{"compound": "gaseous hexamethyldisilazane (SiMe3(NHSiMe3))", "system": "Si atom (bonded to N and 3 C; one of 2 alike), one molecule in free space", "method": "r2SCAN on r2SCAN+rVV10 geometries", "Bader charge of Si (ground state) [e]": 2.87, "Bader charge of Si (with the core hole, counting its charge) [e]": 2.19}
{"compound": "clean NiSi(010) (Pnma setting, b the shortest axis)", "system": "Si atom (bonded to 2 H and I, and to Si of the surface) of intact adsorbed SiH2I2, coverage 0.89 × 10¹⁴ cm⁻²", "method": "r2SCAN on r2SCAN+rVV10 geometries", "remark": "the thin slab distorts; the surface is metastable, as it has a lower form; partly dissociated, with a bond stretched by over 18%; at best metastable, as a reacted form is lower", "Bader charge of Si (ground state) [e]": 1.45, "Bader charge of Si (with the core hole, counting its charge) [e]": 0.51, "adsorbate's gain of Bader electrons with the core hole (which overstates the charge transfer)": 0.96}
{"compound": "alpha-quartz SiO2", "space_group": "P3221", "system": "interstitial Ir, charge -1, atom: Si with 4 O at 1.66 to 1.77 Å and 1 Ir at 2.28 Å, 2.3 Å from the defect", "method": "DFT-r2SCAN", "Bader charge of Si (ground state) [e]": 3.08, "change in the Bader charge of Si (from the perfect crystal) [e]": -0.15}
{"compound": "Ir(111)-(2×2) with 0.25 ML of O in fcc sites", "system": "Si atom (in SiH; bonded to H, and to O and 3 Ir of the surface; one of 2 alike) of reacted Si2H6 (split into HOSi (with O from the slab, on Ir), 4 × H (on Ir) and SiH (on Ir and O)), coverage 0.98 × 10¹⁴ cm⁻²", "method": "r2SCAN on r2SCAN+rVV10 geometries", "remark": "other products may be lower", "Bader charge of Si (ground state) [e]": 2.42, "Bader charge of Si (with the core hole, counting its charge) [e]": 1.38, "adsorbate's gain of Bader electrons with the core hole (which overstates the charge transfer)": 1.74}
{"compound": "bare Si(100) in the p(2×2) buckled-dimer reconstruction", "system": "surface Si atom (bonded to 3 Si, and to O of the adsorbate; 0.4 Å below the adsorbate-free surface's top heavy atom) beside intact adsorbed Mo(CO)6, coverage 0.85 × 10¹⁴ cm⁻²", "method": "r2SCAN on r2SCAN+rVV10 geometries", "remark": "at best metastable, as a reacted form is lower", "Bader charge of Si (ground state) [e]": 0.15, "Bader charge of Si (with the core hole, counting its charge) [e]": -0.60}
{"compound": "O-covered Mo(110) (0.50 ML, threefold sites, 2×1)", "system": "Si atom (in H6NSi3; bonded to 2 H and N, and to O of the surface; one of 2 alike) of reacted trisilylamine (split into H6NSi3 (on Mo and O) and 3 × H (on Mo)), coverage 0.89 × 10¹⁴ cm⁻²", "method": "r2SCAN on r2SCAN+rVV10 geometries", "remark": "other products may be lower", "Bader charge of Si (ground state) [e]": 2.87, "Bader charge of Si (with the core hole, counting its charge) [e]": 2.41, "adsorbate's gain of Bader electrons with the core hole (which overstates the charge transfer)": 0.61}
{"compound": "metallic rhodium", "space_group": "Fm3̄m, no. 225", "system": "cleavage fracture on a (111) plane decorated with Si_Rh substitutional defects, Si coverage 4.0 atoms nm⁻² or 1 per 4 primitive 1×1 cells of the plane, no net cell charge, cut through a 2.19 Å interlayer gap, Si embedded in the bulk before separation", "method": "DFT-r2SCAN", "Bader charge of Si [e]": 0.68, "shortest Si-Rh distance [Å]": 2.647, "expansion normal to the sheet [Å]": -0.02}
{"compound": "clean CoSi₂(111) with the surface stacking sequence Si/Co/Si", "system": "surface Si atom (bonded to 3 Co and 3 Si, and to F of the adsorbate; 0.1 Å below the adsorbate-free surface's top heavy atom; one of 2 alike) beside reacted NF3 (split into N (on Co and Si) and 3 × F (on Si)), coverage 0.91 × 10¹⁴ cm⁻²", "method": "r2SCAN on r2SCAN+rVV10 geometries", "remark": "other products may be lower", "Bader charge of Si (ground state) [e]": 1.18, "Bader charge of Si (with the core hole, counting its charge) [e]": 0.41}
{"compound": "Si₀.₅Ge₀.₅(100)-(2×1) slab whose dimer atoms each carry one H", "system": "surface Si atom (bonded to Si and 2 Ge, and to O of the adsorbate; level with the adsorbate-free surface's top heavy atom) beside reacted acetylacetone (enol) (turned into C5H9O2 (with H from the slab, on Si)), coverage 0.82 × 10¹⁴ cm⁻²", "method": "r2SCAN on r2SCAN+rVV10 geometries", "remark": "one random arrangement of the alloy; other products may be lower", "Bader charge of Si (ground state) [e]": 1.06, "Bader charge of Si (with the core hole, counting its charge) [e]": 0.20}
{"compound": "adsorbate-free W (110) facet", "system": "Si atom (in C6H15NSi; bonded to 2 H and N, and to 3 W of the surface) of reacted SiH3(NiPr2) (split into C6H16NSi (on W) and H (on W)), coverage 0.88 × 10¹⁴ cm⁻²", "method": "r2SCAN on r2SCAN+rVV10 geometries", "remark": "other products may be lower", "Bader charge of Si (ground state) [e]": 1.85, "Bader charge of Si (with the core hole, counting its charge) [e]": 0.90, "adsorbate's gain of Bader electrons with the core hole (which overstates the charge transfer)": 1.24}
{"compound": "gallium monoarsenide", "system": "silicon at the arsenic position (Si_As), charge -1, atom: Si with 4 Ga at 2.37 to 2.38 Å, part of the defect", "method": "DFT-r2SCAN", "Bader charge of Si (ground state) [e]": -0.09}
{"compound": "Ru(0001) fully covered with fcc-site H", "system": "Si atom (in I3Si; bonded to 3 I, and to Ru of the surface) of reacted SiI4 (split into I3Si (on Ru) and I (on Ru)), coverage 0.99 × 10¹⁴ cm⁻²", "method": "r2SCAN on r2SCAN+rVV10 geometries", "remark": "other products may be lower", "Bader charge of Si (ground state) [e]": 1.47, "Bader charge of Si (with the core hole, counting its charge) [e]": 0.38, "adsorbate's gain of Bader electrons with the core hole (which overstates the charge transfer)": 1.07}
{"compound": "disilicon dinitride oxide", "space_group": "Cmc2₁, no. 36", "system": "fluorine-hydrogen pair (F_O–Hᵢ), in the q = -2 charge state", "method": "DFT-r2SCAN", "Bader charge of Si (one atom 1.0 Å from the defect's centre) [e]": 2.81, "Bader charge of Si (one atom 1.9 Å from the defect's centre) [e]": 1.83, "Bader charge of N (one atom 2.3 Å from the defect's centre) [e]": -2.27, "Bader charge of N (one atom 2.6 Å from the defect's centre) [e]": -2.29, "Bader charge of N (mean over 2 atoms 2.8 Å from the defect's centre) [e]": -2.26, "Bader charge of Si (mean over 2 atoms 3.2 Å from the defect's centre) [e]": 3.12}
{"compound": "clean m-ZrO₂(1̄11)", "system": "Si atom (in H6NSi2; bonded to 3 H and N; one of 2 alike) of reacted trisilylamine (split into SiH3 (on O) and H6NSi2 (on Zr)), coverage 0.75 × 10¹⁴ cm⁻²", "method": "r2SCAN on r2SCAN+rVV10 geometries", "remark": "other products may be lower", "Bader charge of Si (ground state) [e]": 2.76, "Bader charge of Si (with the core hole, counting its charge) [e]": 2.14, "adsorbate's gain of Bader electrons with the core hole (which overstates the charge transfer)": 0.22}
{"compound": "beta-trisilicon tetranitride", "system": "interstitial silver (Agᵢ), in the q = -1 charge state", "method": "DFT-r2SCAN", "Bader charge of Si (one atom 2.5 Å from the defect's centre) [e]": 2.89, "Bader charge of N (one atom 2.5 Å from the defect's centre) [e]": -2.29, "Bader charge of N (one atom 2.6 Å from the defect's centre) [e]": -2.30, "Bader charge of Si (one atom 2.6 Å from the defect's centre) [e]": 3.04, "Bader charge of Si (one atom 2.7 Å from the defect's centre) [e]": 3.05, "Bader charge of N (one atom 2.7 Å from the defect's centre) [e]": -2.29}
{"compound": "4H-carborundum", "system": "interstitial fluorine (Fᵢ), 4H polytype, charge -1, atom: Si with 1 F at 1.87 Å and 4 C at 1.91 to 1.94 Å, 1.9 Å from the defect", "method": "DFT-r2SCAN", "Bader charge of Si (ground state) [e]": 2.75, "change in the Bader charge of Si (from the perfect crystal) [e]": 0.02}